Si4O5N2 (amorphous), reaction Si-O + H2 → Si-H + H-O of one molecule with one Si-O bond, avg. over 3 typical bond sites by PBE0-D3(BJ) on r2SCAN+rVV10 geometries (remark: the same calculation in r2SCAN+rVV10 missed its lab check on reaction energies; a learned potential made the glass; at some sites the attacked bond doesn't fully break) → Δ_rE relative to the infinitely separated molecule and glass, negative if exoergic 1.95 eV
Si(OH)2-O Si-O bond of the ring Si(OH)2O(SiH2O)2 (a strained SiO2 cluster model) cleaved by H3PO4 with H3O⁺ in water, reactants plus 3 explicit H2O, preformed etchant complex conc. 1 M, associative mechanism by ωB97M-V/SMD//B3LYP-D4 (remark: this method missed its lab check) → in vacuo electronic energy contribution to the free energy of activation at 25 °C -28.4 kJ/mol, solvation contribution to the Gibbs free energy of activation (implicit solvent, 25 °C) 33.9 kJ/mol, zero-point energy contribution to the Gibbs free energy of activation at 25 °C 5.7 kJ/mol, thermal enthalpy contribution to the Gibbs free energy of activation at 25 °C -1.7 kJ/mol, entropic contribution (−TΔS‡) to the Gibbs free energy of activation at 25 °C 62.0 kJ/mol
corundum (Al2O3), (Ca_Al–Cl_O) defect complex, lowest-energy structure taken separately for each charge by HSE06 (remark: not checked against measurements) → change in defect formation energy at -1.5% volumetric strain under hydrostatic deformation, charge state 0 542 meV, change in defect formation energy at +1.5% volumetric strain under hydrostatic deformation, charge state 0 -533 meV, E_form(ε_biax = -2%) − E_form(ε_biax = 0), (001) plane, q = 0 1349 meV, E_form(ε_biax = +2%) − E_form(ε_biax = 0), (001) plane, q = 0 -1298 meV, change in defect formation energy at -1% strain under uniaxial stress along [100] for charge state 0, most favorable orientation 206 meV, change in defect formation energy at +1% strain under uniaxial stress along [100] for charge state 0, most favorable orientation -250 meV
regular Si atom (as a self-trapping site) near the interface of SiO2 on Si(001), within a-SiO2, 2.3 Å beyond interface 2, first shell of 4 O by TASK (remark: one site in one model; shallow levels aren't counted) → Fermi-level-independent charge state within the band gap of Si 0.00 e
Si vacancy near the 4H-SiC/nitrided SiO2 interface, polar faces, 3.8 Å into the 4H-SiC from interface 2, the C face, (000-1), of 4H-SiC against nitrided SiO2, at a site bonded to 4 C by r²SCAN (remark: one site in one model; one charge is only metastable; the same calculation in HSE06 missed its lab check) → ε(-3/-4) − E_VBM, 4H-SiC 3.02 eV
reaction Sc(Me-amd)Cp2* → Sc(CH3NC(CH3)NCH2)Cp2* + H* on Al/Sc-terminated Al3Sc(111) precovered with 15.3 Al per nm², 2.03 nm² cell, Me-amd: N,N'-dimethylacetamidinate by harmonic transition-state theory on RPBE//rev-vdW-DF2 (remark: the surface itself rearranges; the layer rearranges into a higher form than its reference, and a lower one may exist; only an estimate, as no saddle converged; may be too fast, as any rise to the separated fragments isn't counted) → log₁₀ of the surface reaction probability per collision from the gas phase at 300 °C -21.3
α-cristobalite SiO2(101) with 4.9 single silanols per nm², band of the bend of CH bonded to two O (mixed with the antisymmetric O-C stretch of CH bonded to two O; the higher in wavenumber of 2 such; one mode per cell) at the reacting site after the step O-Ru(C5H5)* + HCOOH → O-Ru(O2CH)* + CpH (earlier: RuCp2 binds at O-H and loses Cp as CpH), 1.6 nm² cell by r2SCAN+rVV10 (remark: such values missed their lab check in r2SCAN+rVV10; the product may have lower forms) → wave number (harmonic) 1301 cm-1, vibrational wavenumber in the harmonic approximation with hydrogen exchanged for deuterium 977 cm-1
HfO2/SiO2 on Si(001), Hf atom (bonded to 5 O at 1.92 to 2.40 Å; 2.3 Å from the defect's centre; 0.6 Å into the amorphous SiO2 from the SiO2/HfO2 interface nearest the channel's lower face) at an O vacancy (charge +2; 2.6 Å into the amorphous SiO2 from the SiO2/HfO2 interface nearest the channel's lower face) in a stack by HSE06 (remark: one small model of the interface; includes a wider rearrangement of the stack; atoms move off their sites) → IAO atomic charge of hafnium in the electronic ground state 1.66 e
bilayer of GaSe-type Ga2SSe (Se-Ga-Ga-S from the bottom) on PtSe2 in AbC BaaB stacking, stacking sequence read from the bottom up, capital letters denote anions, lattice-matched by strain by HSE06-D3(BJ) on r2SCAN+rVV10 geometries (remark: not checked against measurements; sensitive to the layer spacing, which this method didn't relax) → energy relative to AbC AccA stacking -2.19 meV per unit cell
CoSi (P213), N trapped at a vacancy of Si, N next to 3 Co, including the vacancy's formation, N taken from NH3 with release of H2, removed Si referred to the pure element by r2SCAN+rVV10 on rescaled r2SCAN geometries (remark: not checked against measurements) → dissolution energy neglecting zero-point vibrations 4.91 eV, energy of dissolution (r2SCAN ZPVE included) 4.48 eV
monoclinic ZrO2 (P21/c), Nb on Zr's site next to interstitial F, charge -1, spin 1/2, about C1 symmetry, nucleus: Zr with 7 O at 2.06 to 2.24 Å, 3.42 Å from the atom with the most spin by HSE06 (remark: hardly checked against measurements for such a metal; the isotropic part lacks core polarization) → Zr-91 spin-dipolar hyperfine constant A_dip (A∥ = A_iso + 2A_dip) 0.46 MHz
Ta3N5 (amorphous), reaction Ta-N + HBr → Ta-Br + H-N of one molecule with one Ta-N bond, one typical site: 2.12 Å bond, attacked Ta with 6 N neighbors, leaving N with 4 Ta neighbors, angles to the bond 88°, 99° and 171° by rev-vdW-DF2 on r2SCAN+rVV10 geometries (remark: barely checked against measurements; a learned potential made the glass; other bonds change too; probably about 0.2 eV too low, to judge by coupled cluster on molecules; the search is unsure in glasses with a metal; leaves out any barrier to the bond's final parting) → ΔE‡ (relative to the separated gas molecule and glass) 4.04 eV, transition-state energy above the molecule's lowest state beside the bond 0.26 eV